DFT results

compound	space group	functional	result
ordered In1.5Ga0.5O3	R3	HSE06@PBE	calculated bandgap energy 2.93 eV
ZnMgCd4Se2Te4	P3m1	PET-OMAD-S (machine-learned potential)	formation energy from the elements -0.53 eV per atom